According to r2SCAN+rVV10, a L12 CuAu3 (100)/rhombohedral InSe (0001) junction (remark: this method failed a lab check: work of separation) has a separation work of 0.70 J/m^2.
At the r2SCAN+rVV10 level, an α-CdP2 (100)/orthorhombic Ta3N5 (110) junction shows a separation work of 1.00 J/m^2, a closest atomic contact across the interface of 2.33 Å and an interface dipole potential step ΔV of -0.08 eV.
According to r2SCAN+rVV10, an emplectite BiCuS2 (001)/P-AuBr (001) junction has a separation work of 0.21 J/m^2, a closest atomic contact across the interface of 3.17 Å and an interface dipole potential step ΔV of 0.09 eV.
According to r2SCAN+rVV10, a tetragonal Zr5Te4 (100)/cubic FeSi (110) junction (remark: this method failed a lab check: work of separation) has a separation work of 1.98 J/m^2.
At the r2SCAN+rVV10 level, an orthorhombic PtSi (101)/orthorhombic SnS (100) junction (remark: this method failed a lab check: work of separation) shows a separation work of 0.97 J/m^2.
At the r2SCAN+rVV10 level, Ru(0001) on VB(101) (CrB structure) shows an ideal work of separation (W_sep) of 4.80 J/m^2, a Wad (capped at 2γ_metal) of 4.80 J/m^2, a wetting angle of 61 deg and a metal–substrate distance of 1.57 Å.
According to r2SCAN+rVV10, Im-3m Ra(100) on Fdd2 Sr3As4(110) (remark: this method failed a lab check: work of separation) has a separation work of 1.06 J/m^2.
At the r2SCAN+rVV10 level, a hexagonal Ru (0001)/orthorhombic antiperovskite Sr3SiO (100) junction (remark: this method failed a lab check: work of separation) shows a separation work of 1.86 J/m^2.